Computed values

Q: What does hybrid DFT (HSE06) give for tetragonal CrHf$_2$Si$_2$(100) surface (space group P4/mbm, tetragonal) (16.0 Å thick film)?
A: The magnetic moment per atom is 0.5 μ_B/atom.

Q: What does DFT (PBEsol) give for rhombohedral Al$_4$PtRu(11$\bar{2}$0) surface (space group R$\bar{3}$m, rhombohedral) (4.1 Å thick film)?
A: The surface energy σ is 1.5 J/m^2.

Q: What does hybrid DFT (HSE06) give for La2PdZnAs2O2 (space group P-4m2)?
A: The DOS within ~0.4 eV of E$_F$ is 0.317 states/eV per atom.

Task: estimate the SevenNet-l3i5 (machine-learned potential) result for monoclinic La$_4$B$_2$O$_2$N$_3$ (space group Cm, monoclinic).
Answer: bulk elastic modulus 135 GPa

Task: estimate the DFT (r2SCAN) result for monoclinic Cr$_2$FeSe$_4$ (space group C2/m, monoclinic).
Answer: magnetic moment per atom 1.2 μ_B/atom

Task: estimate the hybrid DFT (HSE06) result for $\mathrm{Ar_{i}}$[0] in tetragonal PdSr$_2$Ba$_2$ (space group P4/mmm, tetragonal) (30-atom supercell, elemental reference states) (remark: doubtful: it includes the strain energy of another functional's geometry).
Answer: E$_{form}$ 1.4 eV

Q: What does DFT (PBEsol) give for cubic Al$_{12}$Ru (space group Im$\bar{3}$, cubic)?
A: The calculated electronic band gap is 0.0 eV.

Q: What does vdW-DF-C09 give for the (100) surface of YRuO3 (space group Pnma) (8.7 Å film) (remark: doubtful)?
A: The electron work function is 4.4 eV.